β-Ga2O3 [C2/m], Mg on Ga's site next to interstitial H, in its lowest form at each charge by HSEsol (remark: not checked against measurements) => lowest principal value of the elastic dipole (positive if it expands the crystal) (charge 0) 0.7 eV, middle principal value of the elastic dipole (positive if it expands the crystal) (charge 0) 5.3 eV, highest principal value of the elastic dipole (positive if it expands the crystal) (charge 0) 7.6 eV
F-43m 3C-SiC with As impurities filling 6.25% of the C sites (N_As = 3.0×10²¹ cm⁻³), neutral dopants on a regular lattice, r2SCAN cell of the dopant-free crystal, SOC off by TASK on r2SCAN geometries (remark: the same calculation in HSE06 missed its lab check; the Fermi level is uncertain) => Fermi level above the valence band edge 2.428 eV
free-standing (010) slab of polar orthorhombic (Pca21) HfO2 with 8 cation layers, polar axis ∥ c, double-sided H2O adsorption at 2 per 26 Å² per face by LDA on r2SCAN+rVV10 geometries (remark: not checked against measurements) => energy relative to the bulk monoclinic (P21/c) phase and free H2O at 0 K -53.3 meV per cation, energy of the crystal that it was cut from relative to the bulk monoclinic (P21/c) phase 48.6 meV per cation
β-phase Si3N4 (0001) surface with areal densities of 6.0 NH2/nm² and 6.0 NH/nm², band of the symmetric N-H stretch of weakly hydrogen-bonded NH2 bonded to Si (2 modes per cell) at the reacting site before the step N-H* + SiMe2(NMe2)2 → N-SiMe(NMe2)2* + CH4, lateral cell size 1.5 nm² by DFT-PBEsol (remark: not checked against measurements) => infrared intensity (per cell, field normal to the surface) 3.9 km/mol
InGaZnO4 in a low-density amorphous state at 5.53 g/cm³, Ga atom (neighbours O at 1.83, 1.85, 1.88 and 1.93 Å; nearest metal Zn at 3.10 Å; 2.61 Å from the defect) at interstitial H (charge 0; as H on metal; nearest metals Zn at 1.7 Å, Zn at 1.8 Å, Ga at 2.6 Å, Ga at 3.3 Å and Zn at 3.3 Å) by DFT (r2SCAN) (remark: a learned potential made the glass; this method's Ga and In couplings were 30 to 70% too small in two measured radicals; the isotropic part lacks core polarization; this form is never the stable one in HSE06) => isotropic ⁶⁹Ga hyperfine coupling -22.5 MHz, principal ⁶⁹Ga hyperfine value (smallest in size) -21.4 MHz, principal ⁶⁹Ga hyperfine value (middle in size) -22.6 MHz, principal ⁶⁹Ga hyperfine value (largest in size) -23.4 MHz
the gas-phase ion-pair formation e⁻ + Nb(NEt2)2 → Nb(NEt2)⁻ + NEt2⁺ (rearranged) + e⁻ by ωB97M-V//ωB97X-D3(BJ) (remark: not checked against measurements) => thermochemical threshold energy at 0 K 8.16 eV
bare Ru(0001) surface, NH3 adsorbed on a full inhibitor layer of acetic acid (bound by AcOH → C2H3O2* + ½ H2; 7.6 per nm²), in-plane cell area 1.57 nm², pressure of the gas 10 Pa by transition-state theory on optB88-vdW//r2SCAN+rVV10 (remark: r2SCAN+rVV10 missed its lab check on layers' densities and losses; includes a rearrangement of the surface) => log10 of the equilibrium fractional coverage by the intact molecule, ignoring reactions (250 °C) -11.0
interstitial H in amorphous In-Zn oxide (In:Zn = 1:3), 153-atom sample no. 6, Fermi level at the conduction band minimum, against ½H2 by DD-PBE0 (remark: a learned potential made the glass; the activation energy is too high, to judge by measurements) => lowest formation energy plus long-range migration barrier (charge +1) 0.38 eV
a-SiO2 with an OH site density of 4.1 sites/nm², trichloro(cyclopentadienyl)hafnium adsorbed on a full inhibitor layer of bis(dimethylamino)dimethylsilane (bound by SiMe2(NMe2)2 + H* → SiC4H12N* + C2H7N; 2.1 per nm²), in-plane cell area 1.45 nm², pressure of the gas 10 Pa by transition-state theory on HSE06-D3(BJ)//r2SCAN+rVV10 (remark: not checked against measurements; one patch of a glass that a learned potential made; the slab has a lower form; with estimated vibrations) => log10 of the equilibrium fractional coverage by the intact molecule, ignoring reactions (250 °C) -6.4
perovskite SrTiO3 with 1 Zn for Sr in 4 formula units, stress-free, space group Pm by DFT-PBEsol (remark: not checked against measurements) => lowest zone-center optical phonon (20-atom cell, no LO-TO splitting) 89 cm-1, highest zone-center optical phonon (20-atom cell, no LO-TO splitting) 802 cm-1
C40 VSi2(0001) / 4 atomic planes of hcp Ru(0001) / C40 VSi2(0001) junction, stack given from the bottom up, 1/3/1 in-plane cell matching, maximum strain 2.2%, parallel close-packed rows by PBEsol + Landauer transport (remark: the same calculation in r2SCAN missed its lab check on sharp joins of pure metals; an idealized interface) => specific resistance 4.33 fΩ m², mean electron reflection probability 64.2 %, Landauer conductance per area 0.1481 ×10¹⁵ S/m²
a single Mo adatom at a B step (with a triangular microfacet) of Au(111) by transition-state theory on RPBE with r2SCAN+rVV10's prefactor (remark: the same calculation in r2SCAN+rVV10 missed its lab check on barriers; the adatom is metastable, as it's lower once it enters or rearranges the surface; only a scale, as the barrier is under 3 kT) => rate per path of hopping on the terrace (250 °C) 1.2e+11 s⁻¹, rate per path of hopping on the terrace (400 °C) 2.1e+11 s⁻¹
CH2(ads) → CH(ads) + H(ads) on Al-terminated θ-phase CuAl2(001) by r2SCAN+rVV10//rev-vdW-DF2 (remark: the same calculation in rev-vdW-DF2 missed its lab check; the surface itself rearranges) => activation barrier from the adsorbed reactant 1.60 eV
NH3* + F* → NH2* + HF* step on the (211) surface of Ir by optB88-vdW//rev-vdW-DF2 (remark: not checked against measurements) => reaction energy (each species adsorbed separately) 0.28 eV
ordered GeSe0.75S0.25 [P-1], chromium interstitial, ordered alloy by DD-RSH-CAM (remark: a lower state may be missing; a further charge may be stable; this method missed its lab check) => highest stable charge 2 e, lowest stable charge 0.00 e
monoclinic (P21/c) Hf0.5Zr0.5O2 with Si on 6.25% of the cation sites, clamped to the polar phase's (001) plane at -2% biaxial strain, in its own lowest orientation, one quasi-random Hf15Zr15Si2O64 cell by r2SCAN+rVV10 (remark: the monoclinic phase is strongly distorted) => mean Born effective charge of Si 4.12 e, mean Born effective charge of Hf 5.18 e, mean Born effective charge of Zr 5.26 e, mean Born effective charge of O -2.57 e
cubic diindium trioxide, pair made of substitutional magnesium on the indium site and a vacant indium site, charge 0, spin 1, on the In site with 6 O at a mean 2.18 Å and the In site with 6 O at a mean 2.19 Å, about C1 symmetry, nucleus: O with 3 In at 2.07 to 2.15 Å, 2.82 Å from the atom with the most spin by hybrid DFT (HSE06) => isotropic ¹⁷O hyperfine coupling a -2.88 MHz, axial ¹⁷O hyperfine coupling b (A∥ = a + 2b) -2.68 MHz, quadrupole coupling eQVzz/h of ¹⁷O 5.87 MHz, field-gradient asymmetry η 0.41, net spin on the atom (in its Voronoi cell) 0.028 electrons, net s spin on the atom (in its PAW sphere) 0.001 electrons
amorphous In-Ga-Zn oxide (In:Ga:Zn = 1:3:2), O atom (bonded to 1 Ga and 3 Zn; 2.79 Å from the defect) at interstitial H (charge -1; as H on metal; nearest metals Ga at 1.6 Å, Ga at 2.4 Å, Zn at 2.4 Å, Ga at 2.8 Å and Zn at 2.9 Å) by HSE06 on r2SCAN geometries (remark: such values missed their lab check; a learned potential made the glass; usually not the lowest form at this charge; includes a lasting rearrangement of the glass) => quadrupole coupling C_Q of ¹⁷O -3.33 MHz
gaseous AlF3(PMe3), name: trifluoro(trimethylphosphine)aluminium by ωB97X-D3(BJ) => Al-F distance (center to ligand) 1.670 Å, Al-P distance 2.397 Å, F-Al-F angle 116 degrees, smallest F-Al-P angle 101 degrees, largest F-Al-P angle 102 degrees
native copper oxide modeled as Cu2O(100) with 5.6 bridging OH nm⁻², reaction Ru(tmm)(CO)3 → C7H5O3Ru* + H* (by C-H scission; Ru(tmm)(CO)3 = tricarbonyl(trimethylenemethane)ruthenium), lateral cell area: 1.43 nm² by r2SCAN+rVV10 (remark: not checked against measurements) => reaction energy (from the separated reactants to the adsorbed products, with the surface annealed) -0.29 eV
vapor-phase conversion of Rh(CH2CHCH2)(CO) into RhH(CH2CHCH2)(OH)(CO) via H2O oxidative addition by transition-state theory with Eckart tunneling on PW6B95-D3(BJ)//ωB97X-D3(BJ) (remark: the same calculation in ωB97M-V missed its lab check on rates; may be far slower at low pressure) => log10 of the rate constant in cm³ molecule⁻¹ s⁻¹ (100 °C, high-pressure limit) -21.9, log10 of the rate constant in cm³ molecule⁻¹ s⁻¹ (200 °C, high-pressure limit) -20.2, log10 of the rate constant in cm³ molecule⁻¹ s⁻¹ (300 °C, high-pressure limit) -19.0, log10 of the rate constant in cm³ molecule⁻¹ s⁻¹ (400 °C, high-pressure limit) -18.1
V_O defect in amorphous In-Ga-Zn oxide, In/Ga/Zn = 2/1/2, site-averaged value by DD-PBE0 (remark: a learned potential made the glass; not checked against measurements; leaves out sites that trap nothing, so probably too deep for the whole film; some of its traps are shallow in r2SCAN, and may ionise in a larger cell) => transition level below conduction band (+2/0) 0.04 eV, transition level below conduction band (+2/0, after any downhill hop at each charge) -0.09 eV, transition level below conduction band (+2/0, with both charges kept at one site) 0.36 eV
gas-phase reaction InCl2I → InCl2 + I by a collision-limit estimate on ωB97M(2)//PBE0-D3(BJ) (remark: not checked against measurements) => log10 of an upper bound on the high-pressure rate constant in s⁻¹ (200 °C) -12.0, log10 of an upper bound on the high-pressure rate constant in s⁻¹ (300 °C) -7.0, log10 of an upper bound on the high-pressure rate constant in s⁻¹ (400 °C) -3.5
Mo(110)-(2×1) with 0.5 ML of O in threefold hollow sites, O atom (bonded to C) of intact adsorbed CO, 0.89 nm⁻² coverage by r2SCAN+rVV10 => bond length O-C 1.16 Å, height above the adsorbate-free surface's top heavy atom 1.7 Å
monoclinic (P21/c) ZrO2 with La on 6.25% of the cation sites, Ti on 3.12% of the cation sites and compensating vacancies on 1.56% of the O sites, stress-free, one quasi-random Zr29La2TiO63 cell by r2SCAN+rVV10 (remark: not checked against measurements) => Hill bulk modulus 158 GPa, Hill shear modulus 84 GPa
the aqueous cleavage of the Si-N bond of Si(OSiH3)2(NH2)-NHSiH3 (a cluster model of silicon oxynitride) by HF2⁻, 3 further explicit waters, etchant at 1 mol/L, associative path by ωB97M-V/SMD//B3LYP-D4 (remark: this method missed its lab check; the change with temperature is unreliable; probably overstates the barrier, as another protonated group would leave first; ωB97M-V's Si-N barriers are far below those from measured etch rates) => Gibbs energy barrier at 80 °C (largest rise from the reactants or any minimum reached first) 51.2 kJ/mol, log10 of the Eyring rate per bond in s⁻¹ (80 °C, 1 mol/L of etchant) 5.3
zinc-blende boron monophosphide, substitutional hafnium on the boron site, charge state +1, off-center Hf, free-carrier scattering neglected, defect concentration 1×10²⁰ cm⁻³ by r2SCAN + T-matrix and Boltzmann transport (remark: this method missed its lab check on dopants that give free carriers) => mean phonon-defect scattering rate from the force-constant change alone (1.5 THz) 0.14 ns⁻¹, mean phonon-defect scattering rate from the force-constant change alone (2 THz) 0.47 ns⁻¹, mean phonon-defect scattering rate from the force-constant change alone (3 THz) 2.6 ns⁻¹, mean phonon-defect scattering rate from the force-constant change alone (4 THz) 9.7 ns⁻¹, mean phonon-defect scattering rate from the force-constant change alone (6 THz) 150 ns⁻¹, mean phonon-defect scattering rate from the force-constant change alone (8 THz) 170 ns⁻¹
S substituting for Al at the Σ5 (310)[001] symmetric tilt grain boundary in RhAl with the CsCl structure, energetically preferred site, 0.84 nm² of boundary area per solute atom by DFT (r2SCAN) => shortest S-Rh distance from the solute 2.36 Å, shortest S-Al distance from the solute 2.40 Å, Bader charge of the S solute -0.81 e, Voronoi volume of the S solute 14.5 Å³
a-MoO3 surface (4.1 OH nm⁻²) representing the native oxide of molybdenum, reaction [C2H5O]* + MoCl5 → Cl* + [C2H5O]MoCl4 at a full inhibitor layer of ethanol (bound by EtOH + OH* → C2H5O* + H2O; 3.4 per nm²), less one molecule per cell,, lateral cell area: 1.46 nm² by HSE06-D3(BJ)//r2SCAN+rVV10 (remark: not checked against measurements; in the adsorbed product the ligand only bridges to the surface; one patch of a glass that a learned potential made) => reaction energy (from the separated reactants to the adsorbed products) -1.23 eV
a-In–Ga–Zn–O with cation ratio In:Ga:Zn = 2:1:1, Zn atom (bonded to 5 O at 2.00 to 2.21 Å), undefected host, quenched structure no. 6 by DFT (r2SCAN) (remark: such values missed their lab check; a learned potential made the glass; the sign means little, as η is near 1) => quadrupole coupling C_Q of ⁶⁷Zn -17.0 MHz, field-gradient asymmetry η 0.98
Hf0.5Zr0.5O2:Er (12.5 cat%) in the monoclinic P21/c phase with compensating V_O on 3.12% of sites, no applied stress, one SQS realization with cell contents Hf14Zr14Er4O62 by DFT-PBEsol (remark: not checked against measurements) => shortest edge of the pseudocubic cell 5.157 Å, middle edge of the pseudocubic cell 5.207 Å, longest edge of the pseudocubic cell 5.309 Å
gas-phase ion-pair formation e⁻ + Si(NMe2)2 → Si(NMe2)⁺ + NMe2⁻ + e⁻ by B2GP-PLYP-D3(BJ)//ωB97X-D3(BJ) (remark: not checked against measurements) => thermochemical threshold energy at 0 K 9.41 eV